CaAgF₅ [P1̄] by HSE06 -> calculated least direct gap 3.00 eV, calculated band gap with spin-orbit coupling 2.96 eV
ZnNiF₆ [R3̄] by GW (G0W0 from r2SCAN) -> calculated least direct gap 3.59 eV, quasiparticle weight at valence top 0.65, quasiparticle weight at conduction bottom 0.66, calculated band gap with spin-orbit coupling 3.58 eV, calculated least direct gap with spin-orbit coupling 3.59 eV
Sm2O2Se [P-3m1] by HSE06 (remark: 4f levels left out) -> calculated least direct gap 3.52 eV
Ca₃Nb₄O₁₂F₂ [R3̄m] by HSE06 -> calculated least direct gap 4.52 eV, calculated band gap with spin-orbit coupling 4.19 eV
Cs₂AmBr₅ [Pnma] by r2SCAN+rVV10 -> calculated least direct gap 0.35 eV, calculated band gap with spin-orbit coupling 0.25 eV
Mn₂SnS₄ [Cmmm] by HSE06 -> calculated least direct gap 1.95 eV, calculated band gap with spin-orbit coupling 1.44 eV
C₂₁H₁₈Si [P1̄] by HSE06 -> calculated least direct gap 4.98 eV, calculated band gap with spin-orbit coupling 4.98 eV
FrRbBr₂ [R3̄m] by HSE06 -> calculated least direct gap 5.22 eV, calculated band gap with spin-orbit coupling 5.01 eV, calculated least direct gap with spin-orbit coupling 5.01 eV
BaPdO3 [C2/m] by HSE06 -> calculated least direct gap 2.47 eV, calculated band gap with spin-orbit coupling 2.36 eV
ZnPdF₅ [C2/c] by HSE06 -> calculated least direct gap 3.01 eV
NaCuCo₂F₈ [Cmmm] by HSE06 -> calculated least direct gap 0.52 eV
CsAlS3 [Cc] by HSE06 -> calculated least direct gap 3.76 eV, calculated band gap with spin-orbit coupling 3.64 eV
Sr2CuTeO6 [I4/m] by HSE06 -> calculated least direct gap 3.67 eV, calculated band gap with spin-orbit coupling 3.52 eV
NaTl₂MnCl₅ [Cmc2₁] by r2SCAN+U+rVV10 -> calculated least direct gap 3.29 eV, calculated band gap with spin-orbit coupling 2.84 eV
CaMg₂MnS₄ [I4/mmm] by HSE06 -> calculated least direct gap 3.54 eV
Mn₄O(PO₄)₂ [P2₁/c] by HSE06 -> calculated least direct gap 4.12 eV
Fr₂NiH₄ [P4₂/mnm] by HSE06 -> calculated least direct gap 3.51 eV, calculated band gap with spin-orbit coupling 3.42 eV, calculated least direct gap with spin-orbit coupling 3.47 eV
orthorhombic Li₂NiO₂ by HSE06 -> calculated least direct gap 4.16 eV, calculated band gap with spin-orbit coupling 3.78 eV
MgV₂O₂F₆ [P1] by HSE06 -> calculated least direct gap 2.80 eV
SrCaI₄ [P2/m] by HSE06 -> calculated least direct gap 4.55 eV, calculated band gap with spin-orbit coupling 4.22 eV, calculated least direct gap with spin-orbit coupling 4.26 eV
Na₃Tl₃CrBr₈ [C2/m] by HSE06 -> calculated least direct gap 2.89 eV, calculated band gap with spin-orbit coupling 2.79 eV
NiHfAsO6 [P42nm] by HSE06 -> calculated least direct gap 1.63 eV, calculated band gap with spin-orbit coupling 1.51 eV
CsFeBP₃O₁₁ [Pnma] by HSE06 -> calculated least direct gap 4.19 eV
LaAsS₃ [P2₁/m] by HSE06 -> calculated least direct gap 2.34 eV, calculated band gap with spin-orbit coupling 2.34 eV